crystal, symmetry, system, theory, remark, result
sapphire (aluminium oxide), -, "P-on-Al substitution, charge -3, spin 1/2, about C1 symmetry, nucleus: Al with 6 O at 1.83 to 1.98 Å, 4.49 Å from the atom with the most spin", DFT-HSE06, this charge is never the stable one, ²⁷Al quadrupolar coupling constant -2.81 MHz; quadrupole asymmetry parameter 0.69; site spin magnetisation (Voronoi-cell integration) 0.005 electrons; atomic s spin population ρ_s (PAW sphere) 0.002 electrons; p-orbital spin population in the atom's PAW sphere 0.002 electrons; atomic d spin population ρ_d (PAW sphere) 0.001 electrons
wurtzite aluminium nitride, P6₃mc, "Si-on-N substitution, charge +2, spin 3/2, about C3v symmetry, nucleus: Al with 4 N at 1.85 to 1.94 Å and 1 Al at 2.61 Å, 4.6 Å from the atom with the most spin, mean of 3 alike", DD-PBE0 on HSE06 geometries, "the sign means little, as η is near 1", ²⁷Al quadrupolar coupling constant -8.08 MHz